Computed values

r²SCAN predicts that Ti$_{3}$RuCN$_{3}$ (space group P4mm) (in the Ti$_{3}$NbCN$_{3}$ lattice) has an average nearest-neighbour interatomic distance of 2.065 Å and an average nearest-neighbor distance at the 6-coordinate Ru site of 2.171 Å.

SevenNet-l3i5 (machine-learned potential) predicts that Mg$_{2}$TiO$_{4}$ (space group Imma) has a cell volume per atom of 11.1 Å3/atom.

HSE gives SrGaScS$_{4}$ (space group P4/nbm) an electron band mass of 0.31 m_e.

GGA-PBEsol gives AuAg$_{3}$In$_{2}$ (space group Pm) a density of states within about 0.2 eV of the Fermi energy of 0.250 states/eV per atom, a Hill shear modulus of 26.00 GPa, a Young's modulus E in the Hill approximation of 71.57 GPa, an intraband plasma frequency ω$_{p}$ (isotropic average) of 6.614 eV, a product of resistivity and electron mean free path, averaged over directions of 12.84 10⁻¹⁶ Ω m² and a ν$_{H}$ of 0.377.